Simulation summary

Mg2(SO4)S [Imma] by r²SCAN+rVV10 → computed energy gap 4.71 eV
Zn3O(Se2)(TeO3) [P213] by r²SCAN+rVV10 → crystal density 4.62 g/cm^3, formation energy ΔEcp relative to the most competing phases 225 meV/atom, cohesive energy of the solid 3.40 eV/atom
NaCu3Te2 [R3m], (10-14) surface by r²SCAN+rVV10 → surface energy σ 0.43 J/m²
tetragonal HfTi2N4 [P4122] by r2SCAN meta-GGA → computed energy gap 0.69 eV
YInW2N6 [C2/c] by r2SCAN meta-GGA → V/N 14.5 A^3/atom
orthorhombic Ti2TcO6 [Pbcn] by r2SCAN meta-GGA → shear modulus of elasticity 95 GPa, elastic modulus 250 GPa
triclinic BaCu4N2 [P1] by r2SCAN meta-GGA → E_f -0.14 eV/atom
Cu2ZrGeO6 [Ibca] by r2SCAN meta-GGA → largest local moment 0.67 μB, net magnetization 0.00 T, magnetic energy difference ΔE = E_other − EFM (lowest-energy other order) -9 meV per magnetic atom
cubic CsRbSrSi4 [P213] by r2SCAN meta-GGA → computed energy gap 1.99 eV
orthorhombic Mn2FeAs [Pmmm] by r2SCAN meta-GGA → crystal density 7.33 g/cm^3, formation energy ΔEcp relative to the most competing phases 121 meV/atom, cohesive energy of the solid 3.65 eV/atom, DOS(EF) 0.34 per eV per atom
orthorhombic GaHfF7 [Pmna] by r²SCAN+rVV10 → computed energy gap 6.52 eV
orthorhombic CuCoO(AsO4) [Pnma] by r²SCAN+U+rVV10 → E_f -1.15 eV/atom